Simulation summary

With HSE06 hybrid DFT, we obtain for Cs2PoI6 [Fm-3m] a calculated band gap of 2.48 eV.
Calculations on NbCoSi [F-43m] with revTPSS yield a calculated band gap of 0.92 eV.
Calculations on the Au6Ba2GaZn (10-10) surface [R-3m] (7.9 Å thick film) with DFT (PBEsol) yield a calculated band gap of 0.00 eV.
With r²SCAN+SOC, we obtain for the AuNb8 (1 0 1) surface [I4/mmm] (6.4 Å thick film) a calculated band gap of 0.00 eV.
With DFT (PBEsol), we obtain for a thin (10-10)-oriented layer of Pt2Sc3 (approximately 12 Å thick, with Ni on the outermost Pt sites) a calculated band gap of 0.00 eV.
With HSE06 hybrid DFT, we obtain for the Ag4CuIn (0 1 0) surface [Amm2] (4.4 Å thick film) a calculated band gap of 0.00 eV.
With HSE12s, we obtain for the (11-20) surface of NiAgAl3 [R3m] (8.5 Å film) a calculated band gap of 0.00 eV.
Measurements on bulk CoPt (P4/mmm) find a band gap of 0 eV (metallic, no gap). With DFT-LDA, we obtain for the CoPt (0 0 1) surface [P4/nmm] (21.7 Å thick film) a calculated band gap of 0.00 eV.
Calculations on the Ba2HfOS3 (0 1 0) surface [Immm] (12.4 Å thick film) with HSE06 hybrid DFT yield a calculated band gap of 2.32 eV.
With r2SCAN meta-GGA, we obtain for the (101) surface of Hf4InSn [P4/mcc] (6.5 Å film) a calculated band gap of 0.00 eV.
With HSE06 hybrid DFT, we obtain for AgInTiZn [P4mm] a calculated band gap of 0.00 eV.
Calculations on the (11-20) surface of AuInBi [P3m1] (9.4 Å film) with HSE06 hybrid DFT yield a calculated band gap of 0.00 eV.
With HSE06+D3(BJ), we obtain for a two-dimensional structure of Sb3SnTe6 [Cm] (2L) a calculated band gap of 0.00 eV.
With HSE06 hybrid DFT, we obtain for Fe2GeO5 [Cmcm] a calculated band gap of 2.52 eV.
Calculations on Cd2S3Se3Zn4 [Cm] with HSE06 hybrid DFT yield a calculated band gap of 2.18 eV.
Calculations on BiSb7 [R3m] with HSEsol yield a calculated band gap of 0.00 eV.
With HISS, we obtain for the Cd2MgSe4Zn (11-20) surface [P3m1] (4.2 Å thick film) a calculated band gap of 3.71 eV.
Experimentally, bulk RhSn2 (C16, I4/mcm) has a band gap of 0 eV (a metal, no gap). With HISS, we obtain for the RhSn2 (1 0 1) surface [I4/mcm] (10.6 Å thick film) a calculated band gap of 0.00 eV.
With DFT-LDA, we obtain for Ag2BaGeSSe3 [Cm] a calculated band gap of 0.00 eV.
Calculations on the (11-20) surface of Li4CaSb2 [R-3m] (9.3 Å film) with HSE06 hybrid DFT yield a calculated band gap of 1.60 eV.
With HSE06+D3, we obtain for ordered Hf0.75Ti0.25Se2 [P2/m] a calculated band gap of 0.73 eV.
With TM, we obtain for MoS2SeTeV [Pm] a calculated band gap of 0.00 eV.
Calculations on the PtSc6Se2 (10-10) surface [P-62m] (12.9 Å thick film) with HSE06 hybrid DFT yield a calculated band gap of 0.00 eV.
With HISS, we obtain for the Mo4Rh5Zn (1 0 1) surface [P4/mmm] (5.4 Å thick film) a calculated band gap of 0.00 eV.
With MS-B86bl, we obtain for the Sb3Ti5 (1 0 1) surface [I4/mcm] (12.0 Å thick film) a calculated band gap of 0.00 eV.
With HSE06 hybrid DFT, we obtain for a thin (100)-oriented layer of AsPdRh (thickness t ≈ 8 Å (ordered-cell indices)) a calculated band gap of 0.00 eV.
With HISS, we obtain for the Nb2ScSi2 (1 0 0) surface [P4/mbm] (13.7 Å thick film) a calculated band gap of 0.00 eV.
With r2SCAN meta-GGA, we obtain for the OZr3 (11-20) surface [P6_322] (5.6 Å thick film) a calculated band gap of 0.00 eV.
With HISS, we obtain for the (110) surface of Pd2InAl [P4/mmm] (17.3 Å film) a calculated band gap of 0.00 eV.
Calculations on the Hf2RuZn (1 1 0) surface [P4/mmm] (13.6 Å thick film) with HSE06 hybrid DFT yield a calculated band gap of 0.00 eV.
Calculations on the NiAs-type SeTi (11-20) surface (6.7 Å thick film) with HSE06 hybrid DFT yield a calculated band gap of 0.00 eV.
With r2SCAN meta-GGA, we obtain for Ag2BInS4 [I-4] a calculated band gap of 1.47 eV.